First-principles data

When CoFe (Cmmm, No. 65) is calculated with PBEsol, the lattice constant a is 2.778 Å, the lattice constant b is 3.979 Å, the lattice constant c is 3.938 Å, the density is 8.757 g/cm³, the mean distance to the nearest neighbour is 2.410 Å and the shortest distance between two atoms is 2.410 Å. Measurements on CoFe (wairauite, Pm-3m) find a density of 8.2 g/cm³.
When a FeSi-type PtAl(001) slab (7.4 Å slab) is calculated with r2SCAN (remark: doubtful: it includes the strain energy of another functional's geometry), the surface energy is 1.54 J/m2.
When the (110) surface of SnPbS2 (P4/mmm) (11.7 Å film) is calculated with PBE, the calculated band gap is 1.04 eV. When bulk SnPbS2 (Pnma) is measured, the optical gap is 1.05 eV.
When a neutral selenium vacancy defect (site 2 of 3) in ordered ZnS0.5Se0.5 (P3m1, No. 156) (supercell of 36 atoms) is calculated with PBE, the calculated widest gap near the Fermi level is 1.363 eV and the calculated gap between filled and empty levels is 1.363 eV.
When zinc blende hafnium(IV) carbide (F-43m, No. 216) is calculated with HSE06@PBE (remark: doubtful: the step to a band edge, which was taken from another method's bands, may not hold here), the calculated smallest direct gap is 0.917 eV.
When tetragonal BaCu2S2 is calculated with rSCAN, the calculated smallest direct gap is 0.636 eV. Measurements on BaCu2S2 (α, Pnma) find a band gap of 2.3 eV.
When InAlO3 (Cm, No. 8) is calculated with SevenNet-0 (machine-learned potential), the shear modulus (Hill average) is 35.69 GPa, the Young's modulus (Hill average) is 95.31 GPa, the highest zone-centre vibration of the computed cell is 698.1 cm⁻¹, the Poisson's ratio (Hill average) is 0.335, the longitudinal speed of sound in a polycrystal is 5.199 km/s and the transverse speed of sound in a polycrystal is 2.589 km/s.
We ran PBE0@PBE on Hf2ZrS2Se4 (Cm, No. 8) and found that its calculated smallest direct gap is 2.096 eV.
When B2AsSb (R3m, No. 160) is calculated with PBE+D3(BJ), the calculated widest gap near the Fermi level is 0.827 eV and the calculated gap between filled and empty levels is 0.827 eV.
When the (11-20) surface of CSi3 (P3m1) (8.4 Å film) is calculated with optB88-vdW, the ionization energy is 4.70 eV.
We ran PBEsol on a neutral Ti vacancy (site 2 of 4) in HfTi7Si8 (Fmmm) (32-atom cell) and found that its density of states within about 0.4 eV of the Fermi level is 0.619 states/eV per atom.
We ran HSE06 on a chalcopyrite copper indium disulfide(110) slab (I-42d, No. 122) (3.9 Å slab) and found that its electron affinity is 3.61 eV. Experimentally, CuInS2 (chalcopyrite, I-42d) has an electron affinity of 4.04 eV.
We ran PBE+D3(BJ) on CdI2-type MgI2 (P-3m1) and found that its calculated band gap is 3.51 eV.
When an ordered In0.5Ga0.5As0.5Sb0.5(010) slab (Pmm2, No. 25) (11.0 Å slab) is calculated with PBE, the mean distance to the nearest neighbour is 2.635 Å, the distance between the film's outermost nuclei is 9.746 Å and the shortest distance between two atoms is 2.507 Å.
We ran PBE on a C40 vanadium disilicide(0001) slab (4.2 Å slab) and found that its density of states within about 0.2 eV of the Fermi level is 0.809 states/eV per atom.
When ordered Mg0.5Zn0.5O (P3m1, No. 156) is calculated with PBEsol, the lattice constant a is 3.227 Å and the lattice constant c is 15.76 Å.